## bare (100) face of TiN, reaction RuO4 → RuO3* + O* at a full inhibitor layer of ethanol (bound by EtOH → C2H5O* + ½ H2; 6.7 per nm²), surface cell area 1.78 nm², p = 10 Pa
transition-state theory on rev-vdW-DF2//r2SCAN+rVV10 results
remark: not checked against measurements; a higher saddle may lie on the way; a surface atom is drawn up, over an unknown barrier; from a constrained structure, not a true saddle; with estimated vibrations
log10 of the reverse rate constant in s⁻¹ (250 °C): 5.4
log10 of the reaction probability per collision (250 °C): 0.0